With r²SCAN, we obtain for ordered Ba₅As₁.₅P₁.₅ (Amm2, orthorhombic) (remark: doubtful: the cell and its end members may not have kept one structure) an alloy formation enthalpy from the P63/mcm parent compounds Ba₅As₃ and Ba₅P₃ of 2.277 meV atom⁻¹.